Calculated properties

Compound, Symmetry, Method, Volume [Å³ per atom]
Gd2CoAl4Ge2, I4/mmm, MACE-MPA-0 (machine-learned potential), 18.9
Au3Hf2, I4/mmm, DFT (PBEsol), 18.4
AsTeV, Immm, DFT (PBEsol), 18.6
N2Sc4Se3, C2/m, r2SCAN meta-GGA, 19.1
AlCaHSi, P3m1, HSE06 hybrid DFT, 17.4
PdSeY2, R-3m, DFT (PBEsol), 23.5
AgAuIn2Ni, P3m1, r2SCAN meta-GGA, 19.0
Co3NiPt3, R3m, MACE-MPA-0 (machine-learned potential), 13.4